Formula & Space group & Case & Theory & Remark & Result \\
\hline
RbFe$_{2}$As$_{2}$(101) & I4/mmm, No. 139 & film thickness 10.7 Å & CHGNet 0.3.0 (machine-learned potential) & - & E$_{surf}$ 0.5 J m-2 \\
HfZrTiN$_{3}$ & P3m1, No. 156 & neutral Ti monovacancy, 24 atoms per supercell, pure elements as reference & PET-OMat-S (machine-learned potential) & - & E$_{form}$ 2.9 eV \\
MgCdZn$_{2}$O$_{4}$ & Amm2, No. 38 & - & PBEsol & - & lattice constant a 3.316 Å; unit-cell parameter b 7.836 Å; unit-cell parameter c 8.249 Å; density 5.136 g/cc; average distance from each atom to its closest neighbor 1.986 Å; closest atom–atom distance 1.962 Å \\
SnSi$_{2}$GeO$_{8}$ & P1, No. 1 & - & PBEsol & - & formation enthalpy -2.2 eV per atom \\
NbW$_{2}$S$_{6}$ & - & neutral S-on-W antisite (site 1 of 2) in a sheet, 27 atoms per supercell, pure elements as reference & r²SCAN & - & E$_{form}$ 5.2 eV \\
Co$_{2}$CrFe$_{3}$O$_{8}$ & R-3m, No. 166 & - & PBE & not the ground state & volume per atom 10 Å³ per atom \\
tetradymite-type Bi$_{2}$Se$_{2}$Te & - & two-dimensional structure, 1-layer & PBE+D3(BJ) & - & formation enthalpy -0.2 eV per atom \\
NbWMoS6 & Cm & sheet, 2 layers & rev-vdW-DF2 & - & DOS within ~0.2 eV of E$_{F}$ 0.388 states/eV per atom \\